DFT results

Ga₄Mg₂Sc₃ (C2/m, No. 12) / r²SCAN / 400–700 nm absorption cross section per volume of a sphere in water in the small-particle limit: 14 μm²/μm³ / 700–1350 nm absorption cross section per volume of a sphere in water in the small-particle limit: 5.6 μm²/μm³
C₂₆H₂₄N₂NiO₂S₄ (P-1, No. 2) / r2SCAN+rVV10 / atomic volume: 10.1 Å3/atom
CuFeNb₆ (I4/mmm, No. 139) / r²SCAN / E_f: 0.09 eV/atom
CrLaF₇ (P2₁/c, No. 14) / r2SCAN+U / K/μ: 1.70 / longitudinal sound velocity v_L: 4.25 km/s / S-wave velocity V_S: 2.44 km/s / Debye velocity: 2.71 km/s / θ_Debye: 327 K / minimum lattice thermal conductivity κ_min: 0.83 W/(m·K)
Sn5Se7 (C2/m) / r2SCAN+rVV10 / 5s-projected electron count per Sn site in the occupied bands: 1.6 / mean energy of the filled tin 5s states measured from the Fermi level: -6.74 eV / 5p-projected electron count per Sn site in the occupied bands: 1.9 / 4p-projected electron count per Se site in the occupied bands: 4.5 / mean energy of the filled selenium 4p states measured from the Fermi level: -3.22 eV
Ga₄Cr₂Sc (I4/mmm, No. 139) / r²SCAN / atomic volume: 15.8 Å3/atom
ZrMnTlF₇ (Cmcm, No. 63) / r2SCAN+U / electron mass parallel to the a-axis: 1.0 m_e / m_e*[001]: 2.1 m_e / m_e* along b: 2.4 m_e
AuNi₃C (Pm-3m, No. 221) / r²SCAN / CIELAB lightness L*: 80 / a* coordinate in CIELAB color space: -3 / CIELAB b*: 17 / colour coordinate C* (CIELAB): 18
AcOAt (P4/nmm, No. 129) / r2SCAN+rVV10 / m_e* in the ab plane: 0.24 m_e / m_e*[001]: 0.54 m_e
RuLi₂K₃F₉ (P-3m1, No. 164) / r²SCAN / mean Bader charge on potassium atoms: 0.90 e / mean Bader charge on lithium atoms: 0.92 e / mean Bader charge on ruthenium atoms: 2.17 e / mean Bader charge on fluorine atoms: -0.74 e
SrCa4Zn5 (P4/mmm) / r²SCAN / wavelength of the reflectance dip: 650 nm / reflectance at the dip: 48 %
Nb₂ZrAs (Cmcm, No. 63) / r²SCAN / V_zz(Zr): 4.26 ×10²¹ V/m² / η_Q(Zr): 0.90 / magnitude of C_Q(Zr): 18.1 MHz / highest nuclear quadrupole resonance frequency of zirconium: 4.87 MHz / V_zz(Nb): -5.35 ×10²¹ V/m² / η_Q(Nb): 0.49